Computed values

DFT-PBEsol run on NiPtFe2 [Pmmm, No. 47], +3% biaxial strain in the (001) plane, other dimensions held finished: mean distance to the nearest neighbour = 2.508 Å, shortest distance from Pt to its first shell of neighbours = 2.575 Å, longest distance from Pt to its first shell of neighbours = 2.694 Å
DFT (r2SCAN) run on SnPbSi4Ge6 [Pm], -4.5% biaxial strain in the (010) plane, other dimensions held finished: mean distance to the nearest neighbour = 2.348 Å, shortest distance from Ge to its first shell of neighbours = 2.318 Å, longest distance from Ge to its first shell of neighbours = 2.617 Å
DFT-PBEsol run on KNaO8I2 [R-3m] (remark: doubtful) finished: mean distance to the nearest neighbour = 1.926 Å, lattice constant c = 19.89 Å
DFT-PBE run on lithium aluminum telluride (LiAlTe2) [I-42d, No. 122], on the lattice of LiGaTe2 finished: mean distance to the nearest neighbour = 2.684 Å, mean distance from the Al site to its 4 nearest neighbours = 2.651 Å
DFT-PBE run on ordered LiTa0.5Nb0.5O3 [Amm2, No. 38], +4.5% biaxial strain in the (100) plane, other dimensions held finished: mean distance to the nearest neighbour = 1.937 Å, shortest distance from Li to its first shell of neighbours = 2.064 Å, longest distance from Li to its first shell of neighbours = 2.203 Å
DFT-PBEsol run on NbTi2Hf3N6 [Amm2, No. 38], +4.5% uniaxial strain along [100], other dimensions held finished: mean distance to the nearest neighbour = 2.146 Å, shortest distance from Ti to its first shell of neighbours = 2.137 Å, longest distance from Ti to its first shell of neighbours = 2.304 Å
DFT-PBEsol run on W2PtAl5 [P4/mmm], on the lattice of W2NiAl5 finished: mean distance to the nearest neighbour = 2.646 Å, mean distance from the Pt site to its 12 nearest neighbours = 2.705 Å
DFT (r2SCAN) run on Al3Zr2C4 [P63/mmc, No. 194], +3% shear strain between [0001] and [11-20] finished: mean distance to the nearest neighbour = 2.099 Å, shortest distance from Al to its first shell of neighbours = 1.932 Å, longest distance from Al to its first shell of neighbours = 2.062 Å
DFT-PBE run on hafnium disulphide (HfS2), 2D sheet finished: mean distance to the nearest neighbour = 2.552 Å, height between the outermost atoms = 2.889 Å, lattice constant a = 3.643 Å, mean distance from the Hf site to its 6 nearest neighbours = 2.552 Å
DFT-PBEsol run on Ti2LaPbO6 [R32, No. 155], on the lattice of PbLaFe2O6 finished: mean distance to the nearest neighbour = 2.031 Å, mean distance from the Ti site to its 6 nearest neighbours = 1.923 Å
DFT (r2SCAN) run on W3MoO12 [I4mm], -2.4% uniaxial strain along [110], other dimensions held finished: mean distance to the nearest neighbour = 1.809 Å, shortest distance from Mo to its first shell of neighbours = 1.718 Å, longest distance from Mo to its first shell of neighbours = 1.876 Å
DFT (r2SCAN) run on NiRuGe2 [Pmn21, No. 31], -3% biaxial strain in the (010) plane, other dimensions held finished: mean distance to the nearest neighbour = 2.362 Å, shortest distance from Ni to its first shell of neighbours = 2.369 Å, longest distance from Ni to its first shell of neighbours = 2.519 Å